- thallium zinc phosphate (space group P2_1): DFT (r2SCAN) average Bader charge of Tl 0.84 e, average Bader charge of Zn 1.39 e, average Bader charge of P 3.87 e, average Bader charge of O -1.52 e
- α-bismuth monobromide: r²SCAN+rVV10 average Bader charge of Bi 0.56 e, average Bader charge of Br -0.56 e
- Tl2SnTe3 (space group Pnma): r²SCAN+rVV10 average Bader charge of Tl 0.46 e, average Bader charge of Sn 0.77 e, average Bader charge of Te -0.56 e
- TlSb2Cl7 (space group P-1): r²SCAN+rVV10 average Bader charge of Tl 0.80 e, average Bader charge of Sb 1.70 e, average Bader charge of Cl -0.60 e
- BaAu4Si (space group Cmcm): DFT (r2SCAN) average Bader charge of Ba 1.39 e, average Bader charge of Au -0.52 e, average Bader charge of Si 0.69 e
- GdY3O6 (space group C2): DFT (r2SCAN) average Bader charge of Gd 2.12 e, average Bader charge of Y 2.21 e, average Bader charge of O -1.46 e
- V2W4Al3C3 (space group C2/c): DFT (r2SCAN) average Bader charge of V 1.09 e, average Bader charge of W 0.16 e, average Bader charge of Al 0.71 e, average Bader charge of C -1.65 e
- La2AgC (space group Cmcm): DFT (r2SCAN) average Bader charge of La 1.42 e, average Bader charge of Ag -0.89 e, average Bader charge of C -1.95 e
- Ti3AlC (space group Cmcm): DFT (r2SCAN) average Bader charge of Ti 1.20 e, average Bader charge of Al -1.42 e, average Bader charge of C -2.18 e
- Zr2CoPd (space group C2/m): DFT (r2SCAN) average Bader charge of Zr 1.46 e, average Bader charge of Co -1.51 e, average Bader charge of Pd -1.42 e
- BaTe4Cl6 (space group P-1): r²SCAN+rVV10 average Bader charge of Ba 1.64 e, average Bader charge of Te 0.55 e, average Bader charge of Cl -0.64 e
- TlBaMoF6 (space group P-31c): r²SCAN+U average Bader charge of Tl 0.89 e, average Bader charge of Ba 1.76 e, average Bader charge of Mo 2.14 e, average Bader charge of F -0.80 e